Simulation summary

- MoHCp(CO) adsorbed on Mo(110): rev-vdW-DF2 shortest bond from adsorbate Mo to surface Mo 2.61 Å, shortest C–Mo bond length between adsorbate and surface 2.20 Å, shortest O–Mo bond length between adsorbate and surface 2.15 Å, shortest H–Mo bond length between adsorbate and surface 1.99 Å, longest Mo–C bond in the adsorbed species 2.38 Å, max. C-C bond length (adsorbate) 1.43 Å
- MoH adsorbed on the Mo/N-terminated (001) surface of β-Mo2N: rev-vdW-DF2 shortest bond from adsorbate Mo to surface Mo 2.39 Å, shortest H–Mo bond length between adsorbate and surface 1.80 Å, Mo-H bond length of the adsorbed species 2.04 Å